Simulation summary

an unsupported 6-cation-layer ZrO2 (001) slab cleaved from the monoclinic P21/c phase (2×1 cell, bare, 1 La on Zr sites and 1 F on O sites per 54 Å² cell, dopants in the outermost cation layer) was studied in r²SCAN on r²SCAN+rVV10 geometries (remark: not checked against measurements), where its La substitution energy, hexagonal La2O3 and HF consumed and monoclinic ZrO2 and H2O produced equals -2.530 eV per La and its vacuum-level offset of the doped film minus that of the undoped film (dopant-side face relative to the opposite face) equals -1.46 eV.
Within RPBE//rev-vdW-DF2, NH2* → NH* + H* on Ru/Si-terminated RuSi(110) (CsCl-type) with 14.4 Si per nm² already adsorbed (A = 0.97 nm²) is found to have a TS energy shift, covered minus clean surface, gas-referenced of -0.76 eV.
Within RPBE on r²SCAN geometries, vacancy-assisted Na migration in CHf (Fm-3m) (Hf-site substitutional–vacancy pair, vacancy also on the Hf site) (remark: not checked against measurements; a lower path may be missing; activation energies built on it missed their lab check) is found to have an Em (3D) of 5.17 eV and an energy of the highest solute–vacancy exchange transition state above the lowest-energy solute–vacancy pair of 3.90 eV.
Si on the Zr site next to Al on the Zr site in baddeleyite (O2Zr) (charge 0, spin 1/2, about C1 symmetry, nucleus: O with 4 Zr at 2.14 to 2.36 Å, 2.51 Å from the atom with the most spin) was studied in r²SCAN on HSE06 geometries (remark: a lower, rearranged state exists; in a test radical the isotropic part was over 25% off the all-electron value), where its isotropic hyperfine interaction with the oxygen-17 nucleus equals -15.1 MHz and its anisotropic part b of the ¹⁷O hyperfine interaction (A∥ = a_iso + 2b) equals -7.43 MHz.
the transition state of the gas-phase reaction MoCp2 + cyclo[NHSiH2NHSiH2] → MoH(cyclo[NSiH2NHSiH2])Cp2 (triplet path; second reactant: a molecular model of a silazane ring of two Si; surface modeled: silicon nitride) was studied in ωB97X-D3(BJ), where its H···N separation in the bond undergoing cleavage equals 1.37 Å, its breaking-bond H-N MBO equals 0.30, its Mo-H distance (forming bond) equals 1.72 Å, its Mayer's bond order for the nascent molybdenum-hydrogen bond equals 0.59, its Mo-N distance (forming bond) equals 2.14 Å and its Mayer's bond order for the nascent molybdenum-nitrogen bond equals 0.40.
Within PBEsol, Al_3 on clean RuO2(110) (not reacted with the substrate) (remark: the same calculation in r2SCAN+rVV10 missed its lab check; rests on an intact structure that is metastable against reacting with the surface; the slab's magnetism may be an artefact) is found to have an energy change on going from the flat-lying to the heaped or upright form of 1.65 eV.
The band of the torsion of OH bonded to Si (mixed with the bend of OH bonded to Hf; one mode per cell) at the reacting site after the step O-HfI3* + H2O → O-HfI2(OH)* + HI (earlier: HfI4 binds at O-H and loses I as HI) on hydroxylated α-cristobalite SiO2(101) (single silanols, 4.9 OH/nm²) (simulation cell of 1.6 nm²) was studied in rev-vdW-DF2 (remark: not checked against measurements; the product may have lower forms; less sure, as it couples to atoms that were held), where its infrared intensity per cell for polarization perpendicular to the surface equals 4.1 km/mol.
Within TASK, V_O near the interface of amorphous Al2O3 deposited on monolayer WSe2 (distance to interface 2 = 2.1 Å, in a-Al2O3, Al coordination number 3) (remark: one site in one model; shallow levels aren't counted) is found to have an energetically favoured defect charge q throughout the energy gap of single-layer WSe2 of 0.00 e.
Within HSE06, Al on the Bi site in BiSbTe3 (P2/m) (alloy with an ordered atomic arrangement) (remark: a further charge may be stable; this method missed its lab check) is found to have a stable dopant charge state q (the only one) of 0.00 e.
Within harmonic transition-state theory on RPBE//rev-vdW-DF2, CH3CH2I* → C2H5* + I* on Ru(0001) with 1.3 hfac ligands per nm² preadsorbed (1.59 nm² cell, hfac: hexafluoroacetylacetonate) (remark: any barrier to entering the layer is left out; further bonds break past the saddle) is found to have a log10 of the probability of reaction per impinging gas molecule at 300 °C, provided the layer does not block it of -0.6.
Within one-shot HSE06 on r²SCAN+rVV10 orbitals and geometries, the 6-cation-layer free-standing (10-10) slab of hexagonal wurtzite ZnO (P63mc) (2x1 cell, bare film, Mg-doped at 1 Zn sites, cell area 34 Å², dopants in the central layers) (remark: not checked against measurements; the k-mesh can miss a band edge) is found to have an energy from the valence band maximum to the vacuum level (average of both surfaces) of 7.00 eV, a mean electron affinity of the two faces of 4.46 eV and a theoretical energy band gap (counting any surface states) of 2.5 eV.
The etch step (*Ge)2(*SiH)Ge• + CF3I(g) → (*Ge)2(*SiH)GeI + CF3(g) (the dangling bond taking I from CF3I) on H-covered Si0.5Ge0.5(100) surface (2×1, 1 H on each dimer atom) (in-plane cell area of 1.22 nm²) was studied in HSE06-D3(BJ)//r²SCAN+rVV10 (remark: this method missed its lab check on barriers; no saddle was found; one random arrangement of the alloy; semilocal DFT tends to lower or remove radicals' barriers; the barrier from the intact adsorbed state is unknown), where its overall energy barrier (largest increase from any state to a subsequent one, including desorption) equals 0.12 eV.
An O atom (of a hydroxyl; neighbours Zn at 2.01 Å (which has 4 O), In at 2.17 Å (5 O); H at 0.968 Å; 0.97 Å from the defect) at interstitial H (charge +1; as a hydroxyl; nearest metals Zn at 2.4 Å, In at 2.7 Å, In at 2.8 Å, In at 3.0 Å and In at 3.5 Å) in amorphous In-Zn-O with In:Zn = 5:1 was studied in LAK on r²SCAN geometries (remark: such values missed their lab check; a learned potential made the glass), where its C_Q(¹⁷O) equals -6.07 MHz and its EFG asymmetry parameter η equals 0.43.
Within r2SCAN, Cl in an interstitial position in IrO2 (P42/mnm) (Cl on the O site with the host atom pushed off it, p(Cl2) = 1 bar, assuming no compound formation) (remark: not checked against measurements) is found to have a log10 of the equilibrium concentration of dissolved Cl in atoms per host atom at 100 °C of -87.9, a log10 of the equilibrium concentration of dissolved Cl in atoms per host atom at 400 °C of -50.6 and a log10 of the equilibrium concentration of dissolved Cl in atoms per host atom at 800 °C of -33.2.
a short-circuited capacitor of tetragonal P42/nmc ZrO2(100) with N-terminated TiN(111) electrodes (thickness 8 cation planes, lattice fixed to that of the polar phase, pseudocubic notation, in-plane fourfold axis along the long axis of the polar phase, rocksalt TiN electrodes matched to the film, abrupt single-domain) was studied in r²SCAN+rVV10 (remark: not checked against measurements), where its lower principal epitaxial strain of the electrode on the film (tensile positive) equals 1.7 % and its maximum principal strain of the electrode matched to the film (tensile positive) equals 1.9 %.
the Si-O bond-breaking step in wet etching of Ga silicate by aqueous HF (cluster model Si(OH)3-OGa(OH)2(H2O)) (3 additional explicit water molecules, 1 M etchant, associative mechanism) was studied in ωB97M-V/SMD//B3LYP-D4 (remark: this method missed its lab check; includes the metal's uptake of water; the metal may hold too few waters; forms with a further bridge, which can be much lower, were left out), where its ΔG(separated reactants → product complex) at 25 °C equals -11.4 kJ/mol.